Q: What does LDA+SOC give for Mo substituting for Ge in Fe2CoGe in F-43m (25% Mo)?
A: The D(E) averaged from about 0.4 eV below to about 0.4 eV above E<sub>F</sub> is 0.910 states/eV per atom, the net spin magnetisation per cell is 19.57 μB, the highest spin moment of any atom is 2.692 μB and the max. abs. orbital moment on a single atom is 0.067 μB.

Task: estimate the r²SCAN+SOC result for a neutral N interstitial in C15 LuRh2 in Fd-3m (24-atom cell).
Answer: D(E) averaged from about 0.4 eV below to about 0.4 eV above E<sub>F</sub> 0.688 states/eV per atom

Q: What does GGA-PBEsol give for tetragonal TiRuIrSn in I-4m2?
A: The D(E) averaged from about 0.4 eV below to about 0.4 eV above E<sub>F</sub> is 0.370 states/eV per atom.

Q: What does GGA-PBEsol give for a neutral missing Cu atom (site 2 of 5) in monoclinic NiCu<sub>7</sub> in P2/m (32-atom simulation cell)?
A: The D(E) averaged from about 0.4 eV below to about 0.4 eV above E<sub>F</sub> is 0.461 states/eV per atom.

Q: What does GGA-PBEsol give for a W atom occupying a Nb lattice site (next to 2 Au and 12 Nb) in tetragonal Nb<sub>3</sub>Au<sub>2</sub> in I4/mmm (16.7% W-doped)?
A: The D(E) averaged from about 0.4 eV below to about 0.4 eV above E<sub>F</sub> is 0.589 states/eV per atom.

Task: estimate the LDA result for a neutral missing Mo atom in cubic Mo<sub>3</sub>Ni in Pm-3n (32-atom simulation cell).
Answer: D(E) averaged from about 0.4 eV below to about 0.4 eV above E<sub>F</sub> 1.089 states/eV per atom

Task: estimate the r²SCAN result for a neutral missing Ba atom (next to 7 Ag) in orthorhombic Ba<sub>4</sub>Ag<sub>3</sub>Cu in Pmm2 (32-atom simulation cell).
Answer: D(E) averaged from about 0.4 eV below to about 0.4 eV above E<sub>F</sub> 0.714 states/eV per atom

Task: estimate the LDA result for a Pt atom occupying a Pd lattice site in B2 PdAl in Pm-3m (site fraction 1/16).
Answer: D(E) averaged from about 0.4 eV below to about 0.4 eV above E<sub>F</sub> 0.332 states/eV per atom

Task: estimate the AM05 result for monoclinic SrCaCo<sub>4</sub>GaB<sub>3</sub> in C2.
Answer: D(E) averaged from about 0.4 eV below to about 0.4 eV above E<sub>F</sub> 0.365 states/eV per atom

Q: What does GGA-PBEsol give for an As atom occupying a Si lattice site (9-fold site) in orthorhombic Y<sub>3</sub>Pt<sub>2</sub>Si<sub>3</sub> in Cmcm (site fraction 1/18)?
A: The D(E) averaged from about 0.4 eV below to about 0.4 eV above E<sub>F</sub> is 0.448 states/eV per atom.

Q: What does GGA-PBEsol give for a neutral missing S atom (site 1 of 2) in rhombohedral SnSTe in R3m (24-atom simulation cell)?
A: The D(E) averaged from about 0.4 eV below to about 0.4 eV above E<sub>F</sub> is 0.423 states/eV per atom.

Task: estimate the HSEsol result for a Cd atom occupying an Au lattice site in tetragonal Y<sub>2</sub>AuZn in P4/mmm (site fraction 1/8).
Answer: D(E) averaged from about 0.4 eV below to about 0.4 eV above E<sub>F</sub> 0.517 states/eV per atom

Task: estimate the GGA-PBEsol result for a neutral missing Ag atom (site 1 of 5) in tetragonal Ag<sub>12</sub>CuIn<sub>3</sub> in P4/mmm (32-atom simulation cell).
Answer: D(E) averaged from about 0.4 eV below to about 0.4 eV above E<sub>F</sub> 0.306 states/eV per atom

Q: What does HISS give for Mg8Ag8Zn15Ga in I-4m2?
A: The D(E) averaged from about 0.4 eV below to about 0.4 eV above E<sub>F</sub> is 0.221 states/eV per atom.

Q: What does GGA-PBEsol give for a neutral missing N atom in hexagonal Hf<sub>4</sub>SnAsN<sub>2</sub> in P-6m2 (32-atom simulation cell) (remark: doubtful)?
A: The D(E) averaged from about 0.4 eV below to about 0.4 eV above E<sub>F</sub> is 0.425 states/eV per atom.

Task: estimate the LDA result for a neutral Ga self-interstitial in tetragonal YGa<sub>5</sub>Al in P4/mmm (28-atom simulation cell).
Answer: D(E) averaged from about 0.4 eV below to about 0.4 eV above E<sub>F</sub> 0.391 states/eV per atom

Q: What does HSE06 give for a neutral Hf-on-Ir antisite in Hf3Ir2Au3 in P-62m (24-atom cell) (remark: doubtful)?
A: The D(E) averaged from about 0.4 eV below to about 0.4 eV above E<sub>F</sub> is 0.424 states/eV per atom.

Task: estimate the GGA-PBEsol result for a neutral Zr-on-Hf antisite (13-fold site) in Hf3ZrRh2 in P4/mmm (24-atom cell).
Answer: D(E) averaged from about 0.4 eV below to about 0.4 eV above E<sub>F</sub> 0.824 states/eV per atom

Task: estimate the PBEsol+D3(BJ) result for rhombohedral AgSn<sub>2</sub>TeSe<sub>3</sub> in R-3m.
Answer: D(E) averaged from about 0.4 eV below to about 0.4 eV above E<sub>F</sub> 0.401 states/eV per atom

Task: estimate the r²SCAN+D3(BJ) result for a neutral S antisite on the Sn site in trigonal ZrSnS<sub>2</sub>Te<sub>2</sub> in P-3m1 (24-atom simulation cell).
Answer: D(E) averaged from about 0.4 eV below to about 0.4 eV above E<sub>F</sub> 0.352 states/eV per atom

Q: What does LDA give for a Bi atom occupying a Sn lattice site in hexagonal tin ditelluride (SnTe<sub>2</sub>) in P6<sub>3</sub>mc (site fraction 1/8)?
A: The D(E) averaged from about 0.4 eV below to about 0.4 eV above E<sub>F</sub> is 0.588 states/eV per atom.

Q: What does GGA-PBEsol give for a neutral missing Pt atom (next to 7 Co, 1 Ni and 4 Pt) in orthorhombic Co<sub>5</sub>Pt<sub>6</sub>Ni in Immm (36-atom simulation cell)?
A: The D(E) averaged from about 0.4 eV below to about 0.4 eV above E<sub>F</sub> is 1.254 states/eV per atom, the spin polarisation near the Fermi level is -52.10 % and the highest spin moment of any atom is 1.910 μB.

Q: What does GGA-PBEsol give for hexagonal SrPd<sub>2</sub>Ga<sub>3</sub> in P6/mmm?
A: The D(E) averaged from about 0.4 eV below to about 0.4 eV above E<sub>F</sub> is 0.512 states/eV per atom, the G<sub>VRH</sub> is 40.99 GPa, the VRH-averaged elastic modulus E is 107.5 GPa, the C11 is 135.6 GPa, the C12 is 54.04 GPa and the C13 is 78.75 GPa.

Q: What does LDA give for a neutral Ca self-interstitial in orthorhombic Ca<sub>2</sub>Ag in Pnma (24-atom simulation cell)?
A: The D(E) averaged from about 0.4 eV below to about 0.4 eV above E<sub>F</sub> is 0.846 states/eV per atom.